crystal & space group & system & method & ionization energy [eV] & experiment \\
\hline
gallium aluminum arsenide GaAl2As3 & P3m1, trigonal & (11-20) face, 6.0 Å slab & DFT-LDA & 5.34 & - \\
GaTeCl & Pnnm, orthorhombic & 2D sheet, 3 monolayers & PBE0@PBE & 7.32 & - \\
As2Se3 & R-3m, rhombohedral & 2D sheet, 1-layer-thick film & PBE+D3(BJ) & 5.28 & - \\
(11-20)-oriented hexagonal CdTe surface & - & 11.7 Å slab & DFT (PBE) & 5.37 & CdTe (phase not stated): ionisation energy = 5.78 eV (photothreshold) \\